Computed values

Ge in Fd-3m, ordered alloy formed by replacing 1 out of every 32 Ge atoms with Si, I-43m Ge31Si cell, zero net charge, [111] tensile loading, transverse and shear stresses relaxed by DFT (r2SCAN) => length of the most stretched Ge–Ge bond at 0% tensile strain 2.462 angstrom, length of the most stretched Ge–Ge bond at 1% tensile strain 2.478 angstrom, length of the most stretched Ge–Ge bond at 2.5% tensile strain 2.504 angstrom, length of the most stretched Ge–Ge bond at 5% tensile strain 2.549 angstrom, length of the most stretched Ge–Ge bond at 7.5% tensile strain 2.599 angstrom, length of the most stretched Ge–Ge bond at 10% tensile strain 2.655 angstrom
amorphous oxide with a metal composition of In:Ga:Zn = 3:2:1, O atom (neighbours Ga at 1.85 Å (which has 4 O), In at 2.07 Å (4 O), In at 2.22 Å (5 O); 2.97 Å from the defect) at an O vacancy holding one H (charge 0; as H on metal; the missing O was bonded to 4 In; nearest metals In at 2.1 Å, In at 2.1 Å, In at 2.1 Å, In at 2.6 Å and In at 2.9 Å) by DFT (r2SCAN) (remark: a learned potential made the glass; it may ionize in a larger cell; this form is never the stable one in HSE06) => site-projected s spin magnetisation (PAW sphere) 0.002 electrons, atomic p spin population (PAW sphere) 0.048 electrons
the first intermediate in the aqueous cleavage of the Ti-O bond of Ti(OH)3-OTi(OH)3 (a cluster model of TiO2) by HF2⁻, 2 further explicit waters, etchant at 1 mol/L, a path on which the metal first binds the new group; at this point: with the bond whole and a new group other than water on the metal by ωB97M-V/SMD//B3LYP-D4 => WBI(Ti–O_leaving) 0.91, charge of the central Ti in Knizia's intrinsic atomic orbital scheme 1.53 e, charge of the departing O atom in the intrinsic atomic orbital basis -0.78 e, Ti-F Wiberg bond order (new bond) 0.70
one H atom on free-standing graphene with a divacancy whose 4 rim atoms are replaced by O by HSE06-D3(BJ) on r²SCAN+rVV10 geometries (remark: barely checked against measurements) => binding energy E_b at the lowest-energy site (with respect to the isolated atom, positive for binding) 2.18 eV, deepest-site energy with respect to half a H2 molecule 0.08 eV, energy of the deepest site relative to adsorption on the pristine sheet -1.41 eV
bare TiN(100), one impact of a neutral 50 eV Ar atom, incident along the normal, aimed at a point 0.1 Å from the middle of the widest gap between the top atoms, on a line that passes 1.40 Å from N at the top and 1.58 Å from N at the top, slab at 0 K, at the moment of the greatest force on the projectile by r²SCAN+rVV10 on r²SCAN geometries (remark: not checked against measurements; one trajectory, not a mean) => PE vs. resting slab + distant projectile 20.61 eV
a-Si3N4 with 4.3 NH2/nm² and 4.3 NH/nm², etch step (*N)3Si(NH2) + HCl(g) → (*N)3SiCl + NH3(g) (HCl replacing NH2), reaction site: Si, initial bonds to N: 1.72, 1.75, 1.77 and 1.77 Å, bond broken: 1.72 Å, cell area: 1.16 nm² by r²SCAN+rVV10 (remark: its edge-sharing tetrahedra may be unusually reactive; one patch of a glass that a learned potential made; one site of one small amorphous model; the surface is metastable, as it has a lower form) => change in zero-point energy from isolated reactants to isolated products 0.07 eV
amorphous oxide with a metal composition of In:Ga:Zn = 10:1:1, In atom (bonded to 5 O; 3.06 Å from the defect) at an O vacancy (charge +2; the missing O was bonded to 4 In; nearest metals In at 2.3 Å, In at 2.5 Å, In at 2.5 Å, In at 3.1 Å and In at 3.6 Å) by DFT (r2SCAN) (remark: such values missed their lab check, which had only other elements; a learned potential made the glass) => quadrupole coupling constant C_Q of ¹¹⁵In -333 MHz, quadrupolar asymmetry 0.29
cubic InP in F-43m, Mg_In at the P core of the 30° Shockley partial dislocation, Burgers vector 1/6⟨112⟩, line along ⟨110⟩, glide plane (111), core structure: glide set, with its core atoms paired along the line, one defect per 16.7 Å of line by DFT (r2SCAN) (remark: this method missed its lab check in Si; includes the potential of a charged line, which depends on the cell) => defect–dislocation binding energy at E_F = E_V + 0.49 eV, positive for attraction 0.38 eV, defect–dislocation binding energy at E_F = E_V + 0.99 eV, positive for attraction 0.38 eV
amorphous oxide with a metal composition of In:Ga:Zn = 3:1:1, O atom (bonded to 3 In; 3.34 Å from the defect) at an O vacancy (charge +2; the missing O was bonded to 2 In and 1 Ga; nearest metals Ga at 2.1 Å, In at 2.2 Å, In at 2.3 Å, In at 3.1 Å and Zn at 3.4 Å) by DFT (r2SCAN) (remark: not checked against measurements; a learned potential made the glass; without the cell's charged background, about 0.2 eV higher per unit of positive charge; with the core hole its sign may differ) => initial-state oxygen 1s core-electron binding energy minus its mean value in the film without defects 0.35 eV, initial-state oxygen 1s core-electron binding energy minus that of the same atom without the defect 0.25 eV
cobalt interstitial in amorphous Hf2Si2O5N2, defect charge -1, energetically preferred site of each cell, arithmetic mean over cells by DFT (r2SCAN) (remark: this method missed its lab check; a learned potential made the glass) => minimum interatomic distance to Co 2.02 angstrom
CH2CCH* → CH2* + CHC* on Al-terminated NiAl(100) by harmonic transition-state theory on RPBE//rev-vdW-DF2 => log10 k_f(200 °C) in s⁻¹ -6.6, log10 k_f(300 °C) in s⁻¹ -3.1, log10 k_f(400 °C) in s⁻¹ -0.7, 300 °C reverse rate constant per site at unit coverages, log10(k/s⁻¹) -1.2
α-cristobalite SiO2(101) with a single-silanol density of 4.9 nm⁻², band of the O-H stretch of OH bonded to Si (one mode per cell) at the reacting site before the step O-SiH2I* + H2O → O-SiH2(OH)* + HI (earlier: SiH2I2 binds at O-H and loses I as HI), supercell cross-section 1.6 nm² by DFT (PBEsol) (remark: not checked against measurements) => absolute IR intensity A per cell (E-field perpendicular to the surface) 37 km/mol
CH3OH on I/Mo(110) at an I precoverage of 5.3 atoms/nm², cell cross-section 1.12 nm^2 by rev-vdW-DF2 (remark: the layer rearranges into a higher form than its reference, and a lower one may exist) => net charge of the adsorbed species by Bader analysis -0.02 e, change in work function due to adsorption -0.38 eV, wavenumber of the stiffest harmonic adsorbate mode 3493 cm^-1
zinc-blende SiGe in F-43m, chromium substitutional on silicon (CrSi), an ordered alloy, charge -1, spin 3/2, about C3v symmetry, nucleus: Si with 4 Ge at 2.37 to 2.40 Å, 4.07 Å from the atom with the most spin, mean of 3 alike by hybrid DFT (HSE06) (remark: may be spin-contaminated; the isotropic part lacks core polarization) => ²⁹Si principal hyperfine coupling constant (smallest in magnitude) -11.5 MHz, median-magnitude eigenvalue of A(²⁹Si) -11.6 MHz, ²⁹Si principal hyperfine coupling constant of largest magnitude -13.9 MHz
self-trapped holes (a peroxide at charge +2) in amorphous Ga-Zn oxide (Ga:Zn = 1:2), on atoms within a few Å of a VBM O site, before relaxation bonded to Zn at 1.94 Å, Zn at 1.95 Å, Zn at 1.99 Å, Zn at 2.04 Å, E_F = E_CBM, against the pristine film by DFT (r2SCAN) (remark: a learned potential made the glass; not checked against measurements, and a related check on crystals missed; one site in one model; the holes would rather be in the valence band) => E_f (q = +2) 4.11 eV
gaseous MnCp(CO)2(PH3), name: dicarbonyl(cyclopentadienyl)(phosphine)manganese by ωB97M-V//ωB97X-D3(BJ) => Mn 3d character of the orbital vacated on vertical ionization 74 %, C 2p character of the orbital vacated on vertical ionization 12 %, O 2p character of the orbital vacated on vertical ionization 6 %, H 1s character of the orbital vacated on vertical ionization 5 %, r_rms (ionized orbital, vertical ionization) 1.5 angstrom
monoclinic ZrO2, carbon-titanium pair (CO–TiZr), charge +2, on the O site with 3 Zr at 2.05 to 2.16 Å, atom: Ti with 6 O at 1.95 to 2.34 Å and 1 C at 1.98 Å, part of the defect by PBEsol ΔSCF on r²SCAN geometries (remark: such values missed their lab check, which had only other elements) => Ti 2p core-level binding energy shift relative to substitutional Ti on the Zr site in charge state 0 -0.93 eV
[VO(C6H6O7)(OH)(H2O)](aq), octahedral, singlet, ligand bound by 1 alcohol O and 2 carboxyl O, protonated at carboxyl O ×2; ligand, in any protonation state: citrate by ωB97M-V/SMD//B3LYP-D4 with 12 explicit outer waters => combined IAO charge of all outer-sphere H2O molecules 0.25 e
Fe segregated at the Σ5 (210)[001] symmetric tilt grain boundary in fcc Cu, areal solute density 1/0.86 nm⁻² by DFT (PBEsol) (remark: only its sign in r2SCAN was checked against measurements) => Rice-Wang ΔW_sep per solute, most favorable free-surface site on either side of the fracture (< 0 embrittling) -0.17 eV
rhombohedral LaAlO3, niobium substitutional on aluminum (NbAl) by DFT (r2SCAN) => Bader charge on Nb for defect charge state q = +2 2.84 e, Bader charge on Nb for defect charge state q = +1 2.48 e, Bader charge on Nb for defect charge state q = 0 2.12 e, Bader charge on Nb for defect charge state q = -1 1.78 e
unsupported 6-cation-layer (001) slab cleaved from ferroelectric o-ZrO2 (Pca21), 1×2 slab, polar c axis, OH⁻ and H⁺ adsorbed on the positive and negative faces respectively (2 each), 2 Ga-for-Zr substitution and 1 O vacancy, counts per 53 Å² cell, dopants mid-slab by PBEsol on r²SCAN+rVV10 geometries (remark: not checked against measurements; the doped film is only metastable; includes a rearrangement of a face; sensitive to the arrangement of H; its sign can depend on which middle layer the dopants took) => doping-induced change in the vacuum level difference (positive polar surface minus negative polar surface) -0.78 eV
wurtzite ZnO in P63mc, vacancy-mediated sulfur diffusion on the oxygen sublattice, path: the lowest for long-range travel within one plane, charge +2 by hybrid DFT (HSE06) (remark: a rival form or path lies close; not checked against measurements) => pressure derivative of the migration barrier, dE_m/dP -3.9 Å3, strain derivative of the migration barrier for biaxial strain in the (001) plane (tensile positive) 77 meV/%, minimum strain derivative of the migration barrier over orientations, uniaxial stress along [100] (tensile strain positive) -19 meV/%, maximum strain derivative of the migration barrier over orientations, uniaxial stress along [100] (tensile strain positive) 89 meV/%
InSb:Zn (F-43m, N_Zn = 2.3×10²⁰ cm⁻³, 1.56% of In sites), periodically arranged neutral impurities, cell dimensions from r2SCAN+rVV10 for the undoped crystal, no spin-orbit interaction by LAK on r²SCAN geometries (remark: not checked against measurements) => number of mobile holes per impurity atom 1
amorphous In-Ga-Zn oxide (In:Ga:Zn = 1:2:1), O atom (bonded to 1 In, 2 Ga and 1 Zn at 1.82 to 2.16 Å), defect-free, quenched sample 5 by LAK on r²SCAN geometries (remark: such values missed their lab check; a learned potential made the glass) => ¹⁷O QCC (C_Q) -2.20 MHz
hydroxylated hexagonal La2O3(0001) surface at a coverage of 10.0 OH nm⁻², surface O atom (bonded to 3 La, and to Zr of the adsorbate; 0.9 Å below the adsorbate-free surface's top heavy atom) beside the adsorbed product of the step O-H* + ZrCl4 → O-ZrCl3* + HCl, at a coverage of 0.83/nm² by r²SCAN ΔSCF on r²SCAN+rVV10 geometries (remark: its lab check passed, but had no case like this; one of several forms of this termination; the surface is metastable, as it has a lower form; the product may have lower forms; a little less sure, as it converged slowly) => O 1s BE (vs. E_vac of the adsorbate-free surface, one-point calibration to experiment) 533.16 eV
interstitial H near Si3N4-covered polar faces of GaN, Ga-polar (0001) GaN/Si3N4 interface #1, site 3.7 Å into GaN, 1-fold coordinated to N at q = +1, 2-fold to Ga at q = -1 by hybrid DFT (HSE06) (remark: one site in one model; the H stays a proton, with its electrons on the stack's own atoms; this method missed its lab check) => 69Ga isotropic hyperfine interaction at the main spin-bearing atom, charge state 0 2033.9 MHz
diamond cubic Si in Fd-3m, beryllium interstitial defect (Be_{i}), charge +1, spin 1/2, about D3d symmetry, nucleus: Si with 4 Si at 2.35 to 2.36 Å, 5.24 Å from the atom with the most spin, mean of 12 alike by r²SCAN on HSE06 geometries (remark: the isotropic part lacks core polarization) => ²⁹Si isotropic hf coupling (A_xx + A_yy + A_zz)/3 -4.48 MHz, A_dip(²⁹Si) (A∥ = A_iso + 2A_dip) -0.67 MHz
4H-SiC, fluorine-germanium pair (FC–GeSi), 4H polytype, charge 0, spin 1/2, on the hexagonal site of Si and the quasi-cubic site of C, about C1 symmetry, nucleus: C with 4 Si at 1.83 to 1.88 Å, 1.83 Å from the atom with the most spin by r²SCAN on HSE06 geometries (remark: in a test radical the isotropic part was over 25% off the all-electron value) => ¹³C isotropic hyperfine parameter a_iso 29.9 MHz, dipolar part of the ¹³C hyperfine interaction, (A∥ − A_iso)/2 2.57 MHz
uncovered (111) face of platinum, C atom (in C5H5Co; bonded to H, 2 C and Co; one of 5 alike) of the adsorbed product of the step Co(C5H5)(CO)* → Co(C5H5)* + CO* (earlier: CoCp(CO)2 dissociates at its bond to CO), at a coverage of 0.94/nm² by r²SCAN ΔSCF on r²SCAN+rVV10 geometries (remark: not checked against measurements; the program warned about the relaxation's electronic state; the product may have lower forms) => core-level C 1s binding-energy shift (relative to C bonded to H, 2 C and Co in gaseous CoCp(CO)2, after adding the adsorbate-free surface's work function) -1.18 eV, initial-state part of the C 1s shift (relative to C bonded to H, 2 C and Co in gaseous CoCp(CO)2, after adding the adsorbate-free surface's work function) 1.10 eV, final-state (screening) part of the C 1s shift (relative to C bonded to H, 2 C and Co in gaseous CoCp(CO)2, after adding the adsorbate-free surface's work function) -2.28 eV
thermal ALD of HfSi on Si-terminated HfSi(210) (axes b < c < a) from Hf(CH3O)(MeCp)2(CH3), then Si2Cl6, then H2, doses: 10 Pa for 2 s then 100 Pa for 10 s then 100 Pa for 10 s, with 5 s purges by a mean-field microkinetic model on RPBE//rev-vdW-DF2 (worse than guessing on published processes) (remark: this model missed its lab check; the model has no sink for the precursor's carbon, so any that stays limits growth; some by-products' volatility is assumed; no growth of HfSi; that may be false, as this functional puts deposition too far uphill) => net Hf growth per cycle at 400 °C 0.00 atoms/nm², net Si growth per cycle at 400 °C 0.00 atoms/nm²
theta-Al2O3 in C2/m, gallium-vacancy pair (GaAl–VAl), charge -2, spin 1/2, on the Al site with 4 O at a mean 1.77 Å and the Al site with 4 O at a mean 1.77 Å, about C1 symmetry, nucleus: Al with 6 O at 1.84 to 2.05 Å, 1.89 Å from the atom with the most spin by DD-PBE0 on HSE06 geometries => aluminum-27 nuclear quadrupole coupling eQV_zz/h 4.01 MHz, integrated spin magnetization in the atom's Voronoi volume -0.006 electrons
reactant complex of the gas-phase oxidative addition Ru(acac)2(CO) + CH3OH → RuH(CH3O)(acac)2(CO), singlet; acac: acetylacetonate by PW6B95-D3(BJ)//ωB97X-D3(BJ) (remark: not checked against measurements) => ΔH(298 K) relative to separated reactants -74.2 kJ mol⁻¹